the aqueous [Al(NCS)(H2O)5]²⁺ ion (octahedral, singlet, ligand bound by 1 N; ligand, in any protonation state: thiocyanate) was studied in B3LYP-D4/C-PCM with 12 explicit outer waters, where its mean Al–N_ligand bond distance equals 1.915 Å, its mean Al–O(H2O) bond length equals 1.922 Å, its number of H-bonds donated to outer-shell waters equals 10 and its number of H-bonds accepted by the solute from the outer waters equals 3.

Within RPBE//rev-vdW-DF2, the reaction Ru(chd)(CO)3* → Ru(cyclo[CH2CHCHCHCHCH])(CO)3* + H* on Ru(0001) precovered with 7.5 CO per nm² (1.59 nm² cell, chd: 1,3-cyclohexadiene) (remark: the barrier may be too high, as the path starts above the reactants' lowest state; the reactant is unbound in this method, so this means little) is found to have a forward activation barrier from the adsorbed reactant of 2.04 eV.

Within unimolecular rate theory on r2SCAN-D4//PBE0-D3(BJ), gaseous WO2I (at 10 Pa with 100 Pa N2 as the bath gas) (remark: the same calculation in ωB97M-V missed its lab check on main-group rates) is found to have a log10 of an upper bound on the summed rates of all one-step unimolecular decomposition channels in s⁻¹ at 100 °C of -34.1, a log10 of an upper bound on the summed rates of all one-step unimolecular decomposition channels in s⁻¹ at 200 °C of -24.3, a log10 of an upper bound on the summed rates of all one-step unimolecular decomposition channels in s⁻¹ at 300 °C of -18.0 and a log10 of an upper bound on the summed rates of all one-step unimolecular decomposition channels in s⁻¹ at 400 °C of -13.7.

Within r2SCAN+rVV10 on rescaled r2SCAN geometries, argon interstitial migration in cubic molybdenum (Mo) (Im-3m) (remark: not checked against measurements) is found to have an E_m (3D diffusion, without ZPE) of 0.19 eV and a ZPE-corrected 3D migration barrier (ZPE from r2SCAN) of 0.17 eV.

Within B2GP-PLYP-D3(BJ)//ωB97X-D3(BJ), dissociative electron capture by gaseous PbS2 to give PbS + S⁻ (remark: not checked against measurements) is found to have a reaction threshold energy from thermochemistry at 0 K of -0.29 eV.

The band of the rock of CH3 bonded to N (mixed with the rock of CH3 bonded to C; the 3rd highest in wavenumber of 3 such; 3 modes per cell) at the reacting site after the step Hf(NEtMe)4 → Hf(NEtMe)3* + NEtMe* on bare (0001) surface of β-Si3N4 (cell area 1.5 nm²) was studied in r2SCAN+rVV10 (remark: such values missed their lab check in r2SCAN+rVV10; the product may have lower forms), where its harmonic vibrational frequency (intensity-weighted average) equals 1075 cm^-1 and its harmonic wavenumber with deuterium substituted for hydrogen equals 867 cm^-1.

An ordered monolayer of the aminosilane C8H21NSi (O-H* + R-SiMe2(NMe2) → O-SiMe2R* + HNMe2, R = butyl) on OH-terminated α-cristobalite SiO2(101) (single silanols, 4.9 nm⁻²) (packing density 2.45 molecules/nm², 2 per supercell) was studied in optB88-vdW on rev-vdW-DF2 geometries (remark: not checked against measurements), where its SAM formation energy per molecule vs the unfunctionalized surface and gas-phase precursor (negative if exothermic) equals -1.30 eV.

Within PBEsol on HSE06 geometries, yttrium on the indium site (Y_In) in bixbyite indium oxide (charge +1, spin 1/2, on the In site with 6 O at a mean 2.19 Å, about C2 symmetry, nucleus: In with 6 O at 2.12 to 2.23 Å, 4.96 Å from the atom with the most spin, mean of 2 alike) is found to have a C_Q(¹¹⁵In) of -124 MHz and a Voronoi atomic spin population ρ of 0.000 electrons.

One H2 molecule in amorphous InGaZnO4 network (transition state at the bottleneck of one cell, in a ring of 3 Ga, 1 In and 4 O atoms, centered 1.88 Å from the nearest atom of the unperturbed glass, shortest contact H–O 1.95 Å) was studied in r2SCAN+rVV10 (remark: a learned potential made the glass; for the intact gas, which may also react with the glass), where its highest harmonic vibrational wavenumber of the guest in the rigid glass equals 4190 cm^-1, its 2nd highest harmonic vibrational wavenumber of the guest in the rigid glass equals 980 cm^-1, its harmonic vibrational frequency of the guest's 3rd highest mode with the glass atoms frozen equals 960 cm^-1, its harmonic wavenumber ν̃ of the 4th highest guest mode in a rigid glass matrix equals 610 cm^-1 and its harmonic wavenumber ν̃ of the 5th highest guest mode in a rigid glass matrix equals 540 cm^-1.

Within HSE06 hybrid DFT, aluminum on the gallium site next to fluorine on the nitrogen site (Al_Ga–F_N) in wurtzite gallium nitride (minimum-energy configuration at every charge state) (remark: not checked against measurements) is found to have a lowest of the three principal elastic dipole components, charge +2, Fermi level pinned to the VBM (positive = lattice dilation) of 3.2 eV, a P_2 (principal elastic dipole components ordered P_1 ≤ P_2 ≤ P_3, positive = expansive), q = +2, E_F = E_VBM of 8.6 eV and a P_max(q = +2, E_F = E_VBM), largest eigenvalue of the elastic dipole tensor (positive = expansion) of 9.0 eV.

the reaction Ir(acac)(CO)2* → Ir(acac)(CO)* + CO* on Ir(111) precovered with 1.2 acac per nm² (1.61 nm² cell, acac: acetylacetonate) was studied in optB88-vdW//rev-vdW-DF2 (remark: the same calculation in rev-vdW-DF2 missed its lab check on clean surfaces' barriers), where its forward activation barrier from the adsorbed reactant equals 0.47 eV, its transition-state energy referenced to the vapor-phase reactant equals -2.39 eV and its E_TS(covered) − E_TS(clean), both relative to the gas phase equals 0.16 eV.

the gas-phase ion-pair formation e⁻ + CrO2HEt → Cr(O)HEt⁺ (rearranged) + O⁻ + e⁻ was studied in ωB97M-V//ωB97X-D3(BJ) (remark: not checked against measurements; unsure, as CCSD(T) disagrees; the double hybrid and the other functionals disagree), where its reaction threshold energy from thermochemistry at 0 K equals 9.52 eV.

an interstitial Tl atom in OSG (SiCOH) with two methyl groups per three Si atoms (average of the lowest-energy sites of the cells) was studied in PBEsol on r2SCAN geometries (remark: not checked against measurements; the glass is a bond-switching model; charge or spin leaves the guest in some cells; inside a band), where its (+2/+1) defect level above the top of the valence band equals -1.44 eV.

Within r2SCAN+rVV10, a shorted capacitor of wurtzite GaN (0001) between Cu(111) electrodes (8 cation planes thick, fcc Cu strained to fit the film, abrupt single-domain model, planes counted from the interface that the polarization points away from) (remark: not checked against measurements) is found to have a cation–anion polar displacement along the film normal in cation plane 7 of 0.64 Å and a cation–anion polar displacement along the film normal in cation plane 8 of 0.69 Å.

the gas-phase dissociative ionization e⁻ + CoHCl2 → CoHCl + Cl⁺ + 2 e⁻ was studied in ωB97M-V//ωB97X-D3(BJ) (remark: not checked against measurements), where its reaction threshold energy from thermochemistry at 0 K equals 15.63 eV.

Within ωB97M-V//PBE0-D3(BJ), the gas-phase reaction ZnCl(OCH2CF3) → ZnCl + OCH2CF3 (remark: not checked against measurements; unsure, as CCSD(T) disagrees) is found to have a ΔH_diss(298 K) of the bond of 360.4 kJ mol⁻¹, a reaction Gibbs free energy at 298 K and 1 bar of 311 kJ mol⁻¹, a reaction Gibbs free energy at 500 K and 1 bar of 276 kJ mol⁻¹ and a reaction Gibbs free energy at 700 K and 1 bar of 240 kJ mol⁻¹.

The etch step *AlF + HF(g) → *AlF-F + H (on 1 O) (HF splitting its H-F bond; once the site has reacted with 1 HF) on bare α-Al2O3(0001) (1.37 nm² cell) was studied in ωB97M-V//r2SCAN+rVV10 (remark: not checked against measurements), where its pre-reaction adsorption energy, negative for a bound state equals -0.66 eV, its reaction energy with the separated reactants as the zero of energy equals -0.32 eV and its ΔE of the same dissociation (separated reactants → most stable product found, not necessarily bonded as written) equals -0.70 eV.

a freestanding (101)-oriented tetragonal ZrO2 (P42/nmc) thin film with a thickness of 5 cation layers (indices for (a, b, c) = (3.6, 3.6, 5.2) Å, 5 H2O(ads) per 45 Å² on each side) was studied in r2SCAN+rVV10 (remark: not checked against measurements; some molecules are loosely bound and turn easily; sensitive to the arrangement of H), where its mean d(cation–OH) for OH bonded to 3 cations on the face with lower E_vac equals 2.36 Å, its ⟨q_Bader⟩ for OH coordinated by 3 cations on the lower-E_vac surface equals -0.72 e, its mean Bader charge of H2O bound to no cations (at the face with the lower vacuum level) equals -0.01 e, its average bond length of H2O bonded to 1 cation on the surface with the lower vacuum level equals 2.49 Å and its atoms-in-molecules (AIM) charge averaged over H2O species bonded to 1 cation on the face with the lower-lying vacuum level equals -0.02 e.

The reaction SiH2Cl2(g) → SiH2Cl* + Cl* (dissociative adsorption; SiH2Cl goes to the Ge atom and Cl to the Sn atom) at the two atoms of one dimer (bare Ge and bare Sn) on Ge(001)-(2×1):H surface, apart from the reacting sites (2.56 nm² surface cell) was studied in transition-state theory on HSE06-D3(BJ)//r2SCAN+rVV10 with a ωB97M-V cluster correction (remark: r2SCAN+rVV10 missed its lab check on barriers; a barrierless path may exist), where its log10 of the reaction rate per free site in s⁻¹ from the gas at 1 Torr and 300 °C equals -0.6, its log10 of the reaction rate per free site in s⁻¹ from the gas at 1 Torr and 400 °C equals -0.3, its log10 of the reaction rate per free site in s⁻¹ from the gas at 1 Torr and 500 °C equals -0.1, its log10(k/s⁻¹) from the adsorbed state at 300 °C equals 5.6, its log10(k/s⁻¹) from the adsorbed state at 400 °C equals 6.5 and its log10(k/s⁻¹) from the adsorbed state at 500 °C equals 7.2.

Within ωB97M-V without VV10//ωB97X-D3(BJ), gaseous TiF4(AsH3) (name: (arsine)tetrafluorotitanium) (remark: not checked against measurements) is found to have a mean static electronic polarisability of 10.1 Å^3.

Within r2SCAN-D4//PBE0-D3(BJ), the gas-phase reaction Pb(OEt)2 → Pb(OH)(OEt) + C2H4 (remark: not checked against measurements) is found to have an enthalpy change of the reaction at 298 K of 60.5 kJ mol⁻¹.

a stack of α-In2Se3 (fourfold side up), α-In2Se3 (fourfold side down) and α-In2Se3 (fourfold side down) (bottom to top) in AcBbA BcCaB CaAbC stacking (bottom-up stacking notation, uppercase anions) was studied in r2SCAN+rVV10 (remark: not checked against measurements; rough, as the gap is nearly or fully closed), where its atom-averaged electrostatic potential of layer 2 minus that of layer 1 (counting from the bottom) equals 148.1 mV, its areal density of electrons transferred upward from layer 1 to layer 2 equals -2.61 ×10¹² cm⁻², its atom-averaged electrostatic potential of layer 3 minus that of layer 2 (counting from the bottom) equals -1022.6 mV and its areal density of electrons transferred upward from layer 2 to layer 3 equals -7.97 ×10¹² cm⁻².

Si–O bond cleavage by aqueous H2PO4⁻ in the low-k organosilicate cluster model Si(CH3)3-OSiH3 (adduct-free direct pathway, 1 M etchant, 3 added explicit waters) was studied in r2SCAN-D4/SMD//B3LYP-D4 (remark: this method missed its lab check), where its relative Gibbs energy of the pre-reactive complex (25 °C, separated reactants as zero) equals 21.0 kJ mol⁻¹, its Gibbs energy of the transition state relative to the separated reactants (Si-O forms and Si-O breaks, 25 °C) equals 114.4 kJ/mol and its G_rel of the product complex (25 °C, reference: infinitely separated reactants) equals 10.9 kJ mol⁻¹.

Within HSE06//r2SCAN+rVV10, the reaction 1/2 H2(g) → H(surface) on bare AlN(10-10) following hydrogen adsorption, 6.5 × 10¹⁴ cm⁻² H added (0.93 nm² surface cell) (remark: not checked against measurements) is found to have a mean energy of reaction for building up this coverage from zero of -0.88 eV and a coverage-averaged reaction energy, 4.3 nm⁻² → this coverage of -0.75 eV.

the gas-phase ligand exchange Ti(N(CH3)2)4 + BH3 → TiH(N(CH3)2)3 + BH2N(CH3)2 was studied in transition-state theory with Eckart tunneling on ωB97M-V//ωB97X-D3(BJ) (remark: not checked against measurements; in ωB97M-V at 300 °C it's limited by collisions, so only an upper bound; overstated, as the saddle lies below the reactants), where its log10 rate constant (cm3 molecule-1 s-1, 100 °C, high-P limit) equals -9.2, its log10 rate constant (cm3 molecule-1 s-1, 200 °C, high-P limit) equals -9.2, its log10 rate constant (cm3 molecule-1 s-1, 300 °C, high-P limit) equals -9.1 and its log10 rate constant (cm3 molecule-1 s-1, 400 °C, high-P limit) equals -9.1.

wurtzite GaN with 4.17% Er on the cation sublattice (zero stress, one Ga46Er2N48 SQS supercell, best unconstrained minimum-energy path found for switching 48 f.u.) was studied in HSE06 on r2SCAN+rVV10 geometries (remark: not checked against measurements), where its ferroelectric switching energy barrier equals 102.6 meV per formula unit.

Fluorine interstitial migration in cubic platinum (Pt) (Fm-3m) (F2 pressure of 1 bar, dilute limit assumed, compound phases excluded) was studied in RPBE + harmonic transition-state theory on rescaled r2SCAN geometries and vibrations (remark: not checked against measurements; run without spin, though r2SCAN would give the crystal moments), where its log₁₀ of the permeability Φ (atoms m⁻¹ s⁻¹) at 100 °C equals -25.7, its log₁₀ of the permeability Φ (atoms m⁻¹ s⁻¹) at 400 °C equals -6.0 and its log₁₀ of the permeability Φ (atoms m⁻¹ s⁻¹) at 800 °C equals 3.2.

Within rev-vdW-DF2, CH3N(CH)CH2CH2N(CH3)CH3 on Al/Ni-terminated NiAl(110) (remark: this method missed its lab check) is found to have a formation energy (gas-phase references: CH4, NH3, H2) of 5.51 eV.

Within r2SCAN with HSE06 band edges, Ge on C's site in Si2CN4 (Aea2) (remark: a further charge may be stable) is found to have a highest stable defect charge state of 1 e and a q_min (lowest stable charge state) of -2 e.

dissociative electron capture by gaseous BOF to give BF + O⁻ was studied in r2SCAN-D4//ωB97X-D3(BJ) (remark: not checked against measurements), where its reaction threshold energy from thermochemistry at 0 K equals 6.12 eV.

the second intermediate in the aqueous cleavage of the Si-O bond of SiF-O at a corner of the cube Si8O12, whose other corners bear H (a cluster model of SiO2) by water (3 further explicit waters, in pure water, associative path; at this point: adduct) was studied in B3LYP-D4/C-PCM, where its Si–O_LG distance (LG: leaving group) equals 1.658 Å.

Within r2SCAN on r2SCAN+rVV10 geometries, a freestanding (101)-oriented tetragonal Hf0.5Zr0.5O2 (P42/nmc) thin film with a thickness of 6 cation layers (indexed on a 3.6 × 3.6 × 5.2 Å cell, Hf and Zr in alternate planes, bare, doped with 1 Si for Hf per 45 Å² cell, dopants in the outermost cation layer) (remark: not checked against measurements; the doped film is only metastable) is found to have a Si dopant formation energy with α-cristobalite as the source and m-HfO2 as the sink of 0.726 eV per Si and a ΔE_vac(doped) − ΔE_vac(undoped) with ΔE_vac taken as dopant-side face minus far face of 0.88 eV.